Experiment gives CdSnP2 (I-42d) a Debye temperature of 264 K (chalcopyrite). We ran AM05 on chalcopyrite CdSnP2 (I-42d) and found that its longitudinal sound speed c_l is 4.64 km/s, its transverse acoustic velocity is 2.53 km/s and its Debye temperature is 284 K.